DFT results

a collision-limit estimate on ωB97M(2)//PBE0-D3(BJ) with Lindemann falloff predicts that the gas-phase reaction CHICO → CHCO + I (remark: not checked against measurements) has an upper bound on the rate constant as log10(k/s⁻¹), 300 °C, 100 Pa N2 of -8.2. a collision-limit estimate on r2SCAN-D4//PBE0-D3(BJ) with Lindemann falloff predicts that the gas-phase reaction AlBrCl2 → AlCl2 + Br (remark: not checked against measurements) has an upper bound on the rate constant as log10(k/s⁻¹), 300 °C, 100 Pa N2 of -23.2. a collision-limit estimate on ωB97M(2)//PBE0-D3(BJ) with Lindemann falloff predicts that the gas-phase reaction Hhfac → hfac + H (Hhfac: hexafluoroacetylacetone (enol), hfac: hexafluoroacetylacetonate) (remark: not checked against measurements) has an upper bound on the rate constant as log10(k/s⁻¹), 300 °C, 100 Pa N2 of -20.6. a collision-limit estimate on ωB97M-V//PBE0-D3(BJ) with Lindemann falloff predicts that the gas-phase reaction Ru(cymene)(chd) → Ru(cyclo[C(CH3)CHCHC(CHCH3)CHCH])(chd) + CH3 (chd: 1,3-cyclohexadiene, cymene: p-cymene) (remark: not checked against measurements) has an upper bound on the rate constant as log10(k/s⁻¹), 300 °C, 100 Pa N2 of -10.9. a collision-limit estimate on ωB97M-V//PBE0-D3(BJ) with Lindemann falloff gives the gas-phase reaction Cu(hfac)2 → Cu(CF3C(O)CHCO)(hfac) + CF3 (hfac: hexafluoroacetylacetonate) (remark: not checked against measurements) an upper bound on the rate constant as log10(k/s⁻¹), 300 °C, 100 Pa N2 of -6.6. a collision-limit estimate on ωB97M(2)//PBE0-D3(BJ) with Lindemann falloff predicts that the gas-phase reaction AlHCl2 → AlHCl + Cl (remark: not checked against measurements) has an upper bound on the rate constant as log10(k/s⁻¹), 300 °C, 100 Pa N2 of -31.4. transition-state theory on PBE0-D3(BJ) with Lindemann falloff gives the gas-phase reaction Mo(acac)3 → Mo(acac)2(CH3) + CH3C(O)CHCO (acac: acetylacetonate) (remark: the same calculation in ωB97M-V missed its lab check on main-group rates; the saddle lies below the separated products; a bond opens before this saddle, over an unknown barrier) an upper bound on the rate constant as log10(k/s⁻¹), 300 °C, 100 Pa N2 of -9.9. a collision-limit estimate on ωB97M-V//PBE0-D3(BJ) with Lindemann falloff predicts that the gas-phase reaction HiPr-amd → CH3CH(CH3)NHC(CH3)N + CH3CHCH3 (HiPr-amd: N,N'-diisopropylacetamidine) (remark: not checked against measurements) has an upper bound on the rate constant as log10(k/s⁻¹), 300 °C, 100 Pa N2 of -8.6.